{"compound": "In6P3As2Sb", "space_group": "Pmm2, orthorhombic", "method": "EV93", "calculated band gap E_g [eV]": 0.39}
{"compound": "PtPd2In", "space_group": "P4/mmm", "method": "PET-MAD-S 1.6 (machine-learned potential)", "C44 [GPa]": 65.82, "ν_H": 0.343, "v_L (polycrystal) [km s⁻¹]": 3.957, "shear sound speed (polycrystalline) [km s⁻¹]": 1.935, "Debye temperature from elastic constants [K]": 256.6}
{"compound": "NbSn3S8", "space_group": "P-3m1, trigonal", "method": "r2SCAN+D3(BJ)", "unit-cell edge length a [angstrom]": 7.308, "c-axis length [angstrom]": 5.857, "density [g/cm³]": 4.325, "average nearest-neighbor distance [angstrom]": 2.522, "min. S–1NN distance [angstrom]": 2.490, "maximum distance from S to its first-shell neighbors [angstrom]": 2.582}
{"compound": "MnNiCu", "space_group": "I4mm, tetragonal", "method": "r²SCAN", "formation energy from the elements [eV atom⁻¹]": -0.10}
{"compound": "Ba2Zn", "space_group": "I4/mmm, tetragonal", "method": "PET-OMAD-S (machine-learned potential)", "formation energy from the elements [eV atom⁻¹]": -0.09}
{"compound": "ZrIr2In", "space_group": "P4/mmm, tetragonal", "method": "GGA-PBEsol", "N(E) within ~0.2 eV of E_F [states/eV per atom]": 0.364, "Voigt–Reuss–Hill shear modulus [GPa]": 81.32, "isotropic Young's modulus in the Voigt–Reuss–Hill (VRH) scheme [GPa]": 216.4, "C11 [GPa]": 285.1, "C12 [GPa]": 167.8, "C13 [GPa]": 169.6}
{"compound": "Ca5VO6", "space_group": "C2/m, monoclinic", "method": "PBEsol+SOC", "remark": "not the ground state", "magnetization M [Bohr magnetons per atom]": 0.25}
{"compound": "Y3GaSe2", "space_group": "Immm", "system": "-2% biaxial strain in the (001) plane", "method": "revTPSS", "N(E) within ~0.2 eV of E_F [states/eV per atom]": 0.215}
{"compound": "ordered AgZn0.5Cd0.5", "space_group": "I-4m2, tetragonal", "system": "cell parameters taken from Ag2ZnIn", "method": "optB88-vdW", "N(E) within ~0.2 eV of E_F [states/eV per atom]": 0.292, "average Fermi velocity [10⁵ m/s]": 12.93}
{"compound": "Hf2CrAuC", "space_group": "P4/mmm, tetragonal", "system": "P = 4 GPa", "method": "r2SCAN+SOC", "N(E) within ~0.2 eV of E_F [states/eV per atom]": 0.557}
{"compound": "SrIn4Bi2", "space_group": "C2/m", "method": "N12", "formation energy from the elements [eV atom⁻¹]": -0.21}
{"compound": "RbVCl6", "space_group": "C2/m, monoclinic", "method": "r²SCAN", "formation energy from the elements [eV atom⁻¹]": -1.47}